Relaxed structures from a DFT study of the gas-phase protolysis Nb(NH2)Cl4 + NH3 → Nb(NH2)2Cl3 + HCl

They can include metastable forms and fragments. Learned potentials proposed many of the starting structures.

A free molecule (4 Cl, 2 H, 1 N and 1 Nb atoms, singlet), relaxed in ωB97X-D3(BJ):
8
pbc="F F F"
Nb 0.008 0.209 0.601
Cl -1.853 0.001 1.888
Cl -0.719 2.204 -0.315
Cl 0.73 -1.929 1.103
Cl 1.895 1.158 1.438
N -0.016 -0.427 -1.225
H 0.251 -1.366 -1.485
H -0.296 0.149 -2.005

The reactants' complex (4 Cl, 5 H, 2 N and 1 Nb atoms, singlet), relaxed in ωB97X-D3(BJ):
12
pbc="F F F"
Nb -0.032 -0.003 -0.393
Cl -2.141 -0.723 0.354
Cl -0.736 2.201 -0.218
Cl 0.694 -2.207 -0.401
Cl 2.201 0.709 -0.235
N -0.294 -0.003 -2.302
H -0.112 -0.8 -2.898
H -0.638 0.792 -2.828
N 0.243 0.012 1.965
H 0.159 -0.934 2.326
H 1.147 0.387 2.237
H -0.49 0.57 2.393
